| Crystal | Space group | Method | Result |
|---|---|---|---|
| Mg2HfAl5 | I4/mmm | r²SCAN | mean Bader charge on magnesium atoms 1.48 e; mean Bader charge on hafnium atoms 0.74 e; mean Bader charge on aluminum atoms -0.74 e |
| CaAu2Bi2 | P21/m | r²SCAN+rVV10 | spectral width of the indefinite-permittivity range 0.00 eV; average interband contribution to Im(ε) in the 800–2500 nm range 37 |
| NiAuZn | Cm | r²SCAN | mean Bader charge on nickel atoms 0.03 e; mean Bader charge on gold atoms -0.50 e; mean Bader charge on zinc atoms 0.47 e |
| Tm3Cu4Ge4 | Immm | r²SCAN | imaginary part of the dielectric constant due to interband transitions at 0.5 eV 38; imaginary part of the dielectric constant due to interband transitions at 0.75 eV 22; imaginary part of the dielectric constant due to interband transitions at 1 eV 14; imaginary part of the dielectric constant due to interband transitions at 1.25 eV 14; imaginary part of the dielectric constant due to interband transitions at 1.5 eV 14; imaginary part of the dielectric constant due to interband transitions at 2 eV 18 |
| NiCl6F2 | C2/m | r²SCAN+U+rVV10 | mean Bader charge on nickel atoms 1.45 e; mean Bader charge on chlorine atoms -0.01 e; mean Bader charge on fluorine atoms -0.71 e |
| Zr4Co2In3Sn2 | P2/m | r²SCAN | abs(m_spin) on Co (SOC) 1.29 μB |
| RbAl(SO4)2 | C2/m | r²SCAN | DOS effective mass m_d* of the conduction band 0.54 m_e; effective density of states in the conduction band at 300 K 9.9e+18 cm^-3; energy of the next conduction band above the lowest one 1.44 eV; effective mass of holes 3.5 m_e; density of states effective mass of holes 7.3 m_e; effective DOS N_v (T = 300 K) 5e+20 cm^-3 |
| Ba4BiAsO | Cmcm | r²SCAN shifted to the HSE06 gap+SOC | index of refraction for a-polarized light (589 nm) 3.24; n (E ∥ b, λ = 589 nm) 3.59; refractive index at 589 nm for light polarized along c 3.24 |
| Rb2CoTe2 | Ibam | r²SCAN+rVV10 | mean Bader charge on rubidium atoms 0.78 e; mean Bader charge on cobalt atoms 0.52 e; mean Bader charge on tellurium atoms -1.04 e |
| Ba(SCN)Cl | P21/m | r²SCAN | C44 17.0 GPa; C55 13.9 GPa; C66 13.7 GPa; C15 -7.8 GPa; C25 0.2 GPa; C35 0.5 GPa |
| Y3Ru2Pt | P4/mmm | r²SCAN | unscreened Drude ħω_p 4.69 eV; lowest unscreened intraband plasma energy over electric-field directions 4.26 eV; energy of the lowest-lying plasmon 11.73 eV; −ε′/ε″ (633 nm) 0.36; α_s (opaque sample) 40 %; light transmittance τ_v of a 10 nm layer 35 % |
| Tl2BeGeTe4 | I-42m | r²SCAN shifted to the HSE06 gap+SOC | refractive index for 589 nm light polarised normal to the c axis 3.61; refractive index at 589 nm for light polarized along c 4.44 |
| Cs2MnZr3O8 | R3m | HSE | theoretical band-gap energy 4.0 eV |
| TlPbAs3S6 | Fdd2 | r²SCAN | band gap pressure coefficient -104 meV/GPa; theoretical band gap volume deformation potential 1.89 eV; theoretical hydrostatic deformation potential of the lowest direct gap (dE/d ln V) 1.79 eV; bulk modulus under hydrostatic loading 18.2 GPa |
| Sr2InSbSe5 | Cmc21 | r²SCAN+rVV10 shifted to the HSE06 gap | index of refraction for a-polarized light (589 nm) 3.60; n (E ∥ b, λ = 589 nm) 3.10; refractive index at 589 nm for light polarized along c 3.63 |
| LaPdAl4 | Cmcm | r²SCAN | lanthanum electric field gradient (V_zz) 7.93 ×10²¹ V/m²; La-site field-gradient asymmetry parameter 0.60; magnitude of the La quadrupole coupling constant 39.5 MHz; highest NQR transition frequency for La 8.15 MHz; palladium electric field gradient (V_zz) 1.99 ×10²¹ V/m²; Pd-site field-gradient asymmetry parameter 0.87 |